Simulation summary

r²SCAN gives Nb5MoRu2 [I4/mmm] an imaginary part of the interband dielectric function at 0.5 eV of 62, an imaginary part of the interband dielectric function at 0.75 eV of 57, an imaginary part of the interband dielectric function at 1 eV of 46, an imaginary part of the interband dielectric function at 1.25 eV of 52, an imaginary part of the interband dielectric function at 1.5 eV of 61 and an imaginary part of the interband dielectric function at 2 eV of 41.
HSE06 gives Ba2Ti6O11N2 [Cm, monoclinic] a calculated E_g (direct) of 3.55 eV and a bandgap calculated with spin–orbit coupling (SOC) of 3.51 eV.
r²SCAN predicts that SrCaPtAu [Amm2, orthorhombic] has a bulk elastic modulus of 55 GPa.
r2SCAN+rVV10 shifted to the HSE06 gap gives C16H13ClN2O3 [Cc] a lowest photon energy with direct absorption coefficient α_dir ≥ 1 μm⁻¹ of 3.34 eV, a calculated offset of the absorption onset above the band gap of 0.14 eV, a lowest photon energy with direct absorption coefficient α_dir ≥ 10 μm⁻¹ of 3.35 eV, an absorption coefficient at 589 nm from direct transitions of 0.00 per μm and an ideal solar cell efficiency for a 0.5 μm thick absorber with direct absorption only of 1.9 %.